Calculated properties

HSE06 on r2SCAN+rVV10 geometries gives ferroelectric Pca21-phase Hf0.5Zr0.5O2 with uncompensated V_O (1.56% of O sites) (Hf16Zr16O63 SQS (one configuration), (001) film strained biaxially by -2%, collective polarization reversal, anions crossing the cation planes, Pbcm-mediated) a calculated band gap (at the transition state) of 2.8 eV. DFT (r2SCAN) gives tetragonal (P42/nmc) HfO2:La with La at a cation-site fraction of 18.8% and compensating V_O at an O-site fraction of 4.69% (0 GPa, Hf26La6O61 quasirandom supercell, single configuration) (remark: not checked against measurements; the tetragonal cell is distorted, and is tetragonal only on average) a calculated band gap (counting any defect levels) of 4.4 eV. DD-PBE0 on r2SCAN+rVV10 geometries predicts that the Ruddlesden-Popper form of Ba3Ti2O7 ((001) film at +2% biaxial strain, space group Fmm2) (remark: not checked against measurements) has a calculated band gap of 4.3 eV. DFT (LDA) predicts that wurtzite Al0.75Sc0.25N with Ga on 16.7% of the cation sites ((0001) film at +2% biaxial strain, one quasi-random Al28Sc12Ga8N48 cell) (remark: the same calculation in HSE06 missed its lab check) has a calculated band gap (counting any defect levels) of 3.0 eV. hybrid DFT (HSE06) gives wurtzite AlN with Ti on 4.17% of the cation sites and C on 4.17% of the anion sites (stress-free, one quasi-random Al46Ti2C2N46 cell) (remark: this method missed its lab check) a calculated band gap (counting any defect levels) of 4.9 eV. hybrid DFT (HSE06) predicts that Ho-doped polar orthorhombic Hf0.5Zr0.5O2 (Pca2₁) with Ho on 6.25% of cation sites and charge-compensating vacancies on 1.56% of O sites (0 GPa, Hf15Zr15Ho2O63 quasirandom supercell, single configuration) (remark: not checked against measurements; 4f levels left out) has a calculated band gap (counting any defect levels) of 5.0 eV. HSE06 on r2SCAN+rVV10 geometries gives the 180° DW on (11-20) in wurtzite-type InN (armchair 180° wall, a-lattice strained biaxially by -2%, ⊥ Ps) (remark: not checked against measurements; small changes of the gap are unreliable) a calculated band gap (of a single domain, on the supercell's k-mesh) of 0.7 eV, a calculated band gap (with the walls, on the supercell's k-mesh) of 0.8 eV, a valence band edge relative to a single domain's of 0.00 eV and a conduction band edge relative to a single domain's of 0.06 eV. HSE06 on r2SCAN+rVV10 geometries gives Si-doped polar orthorhombic Hf0.5Zr0.5O2 (Pca2₁) with Si on 6.25% of cation sites (Hf15Zr15Si2O64 SQS (one configuration), (001) film strained biaxially by -3%, collective polarization reversal, anions crossing the cation planes, Pbcm-mediated) a calculated band gap (at the transition state) of 5.4 eV. DD-PBE0 on r2SCAN+rVV10 geometries gives a coherent, periodic (001) multilayer of perovskite-phase SrTiO3 and BaTiO3 (3 and 1 cation planes in turn, stress-free, space group Cm) (remark: not checked against measurements; its symmetry isn't settled) a calculated band gap of 3.4 eV. HSE06 on r2SCAN+rVV10 geometries gives polar orthorhombic (Pca21) ZrO2 with Ce on 6.25% of the cation sites ((001) film at 0% biaxial strain, one quasi-random Zr30Ce2O64 cell, uniform polarization reversal with the polar and spacer layers swapping roles) a calculated band gap (at the transition state) of 4.2 eV. HSE06 on r2SCAN+rVV10 geometries gives the polar Pca2₁ phase of ZrO2 with 6.25 cat.% Y and F on 3.12% of anion sites (zero external stress, single Zr30Y2O62F2 SQS cell, lowest-lying free (unconstrained) switching path found, 32-f.u. cell) a calculated band gap (at the transition state) of 5.8 eV. HSE06 on r2SCAN+rVV10 geometries predicts that Ni-doped polar orthorhombic ZrO2 (Pca2₁) with Ni on 3.12% of cation sites and charge-compensating vacancies on 1.56% of O sites (0 GPa, Zr31NiO63 quasirandom supercell, single configuration) (remark: not checked against measurements) has a calculated band gap (counting any defect levels) of 4.5 eV.